First-principles data

Within DFT-r2SCAN, a (100)-oriented tetragonal SrMnSb2 surface (space group P4/nmm, #129) (6.5-Å-thick slab) (remark: not the ground state; doubtful: it includes the strain energy of another functional's geometry) is found to have a surface energy per unit area of 0.86 J m⁻².

rhombohedral Sc2MnMoO6 (space group R3, #146) was studied in rSCAN (remark: doubtful: it includes the strain energy of another functional's geometry), where its formation energy equals -2.87 eV/atom.

Within DFT-HSE06, KSn2Se4 (space group Cm) is found to have an average volume per atom of 34.1 Å3/atom.

Within PET-OMat-S (machine-learned potential), IrNiSi (space group F-43m) is found to have a formation energy of -0.54 eV/atom.

monoclinic CuGaSTe (space group Cc, #9) was studied in DFT-HSE06, where its unit cell dimension a equals 8.070 Å, its unit-cell parameter b equals 8.072 Å, its unit cell dimension c equals 6.842 Å, its calculated density equals 5.322 g/cm^3, its mean nearest-neighbour distance equals 2.391 Å and its lattice angle β of the conventional cell equals 124.9 °.

Within PET-MAD-S 1.6 (machine-learned potential), a Sn substitutional on Ga (Sn_Ga) in tetragonal AgCu2GaS4 (space group I-42m, #121) (1 of 4 replaced) is found to have a substitution energy E_sub of 0.52 eV.

trigonal Ba4In3GaBi4 (space group P3m1, #156) was studied in PET-MAD-S 1.6 (machine-learned potential), where its elastic modulus C44 equals 22.80 GPa, its highest zone-center phonon frequency of the computed cell equals 136.5 cm-1, its excess enthalpy over a mechanical mixture of P3m1 BaGaBi and P3m1 BaInBi equals 2.330 meV/atom, its Poisson's ratio (Hill) equals 0.305, its vL (polycrystal) equals 2.770 km/s and its transverse wave speed cT in a polycrystalline solid equals 1.468 km/s.

a (100)-oriented orthorhombic InAlAsSb surface (space group Pmmn, #59) (7.5-Å-thick slab) was studied in GAM (remark: doubtful), where its DOS within ~0.2 eV of EF equals 0.478 states/eV per atom.